barium metatantalate (C2/m, No. 12) | DFT-PBEsol | elastic Debye temperature 333.4 K
ordered CdS0.25Se0.5Te0.25 (P-4m2, No. 115) | PBEsol+D3(BJ)-ATM | elastic Debye temperature 176.8 K
V3IrPt2 (C2/m, No. 12) | DFT-PBEsol | elastic Debye temperature 446.8 K
molybdenum diarsenide (C2/m, No. 12), at 5 GPa | DFT-r2SCAN | elastic Debye temperature 461.0 K
Cs4Sn3PbSb4 (P3m1, No. 156) | PET-MAD-S 1.6 (machine-learned potential) | elastic Debye temperature 136.2 K
ordered Mg0.5Cd0.25Zn0.25O (P3m1, No. 156) | DFT-PBEsol | elastic Debye temperature 388.0 K
BeNa2I3Br (Cm, No. 8) | DFT-r2SCAN | elastic Debye temperature 120.3 K
ordered Mg0.2Cd0.2Zn0.6S (R3m, No. 160) | DFT-PBEsol | elastic Debye temperature 308.4 K
CaCdOSe (P63mc) | DFT-PBEsol | elastic Debye temperature 281.5 K
Cs2SrZn2S4 (C2/m) | PET-OMAD-S+D3(BJ) (machine-learned potential) | elastic Debye temperature 247.3 K
Co3Al2Ge2 (Immm) | DFT-PBEsol | elastic Debye temperature 511.5 K
Na2YAgI5Br (P1, No. 1) | MACE-MPA-0 (machine-learned potential) | elastic Debye temperature 86.47 K
Y2InSe (R-3m, No. 166) | DFT-PBEsol | elastic Debye temperature 261.6 K
NiAl (C2/m) | PET-OMAD-S (machine-learned potential) | elastic Debye temperature 500.5 K
ordered Ba0.5Ca0.5Zn0.5Cd0.5 (F-43m, No. 216) | DFT-PBEsol | elastic Debye temperature 182.7 K
gallium vanadate (Cmcm, No. 63) | PET-OMAD-S (machine-learned potential) | elastic Debye temperature 527.6 K